Simulation summary

| Crystal | Case | Theory | Remark | Result |
|---|---|---|---|---|
| bare molybdenum(110) | reaction [C5H7O2]* + MoO2Cl2 → Cl* + [C5H7O2]MoO2Cl* at a full inhibitor layer of acetylacetone (enol) (bound by Hacac → C5H7O2* + ½ H2; 3.3 per nm²), simulation cell cross-section 1.54 nm² | r²SCAN+rVV10 | not checked against measurements | reaction energy (from the separated reactants to the adsorbed products) -0.43 eV |
| reaction Ru(CH3C(O)CHC(CH2)O)(acac)2* → Ru(acac)2* + CH3C(O)CHC(CH2)O* on Ru(10-15) | acac: acetylacetonate | RPBE//rev-vdW-DF2 | this method puts whole depositions too far uphill | reaction energy (each species adsorbed separately) -1.37 eV |
| reaction Ti(N(CH3)2)2(NH)Cl* → Ti(N(CH3)2)2(NH)* + Cl* on N/Ti-terminated TiN(100) | - | rev-vdW-DF2 | this method puts whole depositions too far uphill | reaction energy (each species adsorbed separately) 0.91 eV |
| loss of one O atom from adsorbed CH3O to the surface, forming CH3* and O*, on Si-terminated TiSi2 (C54) (111) | - | RPBE//rev-vdW-DF2 | not checked against measurements | reaction energy (each species adsorbed separately) -0.95 eV |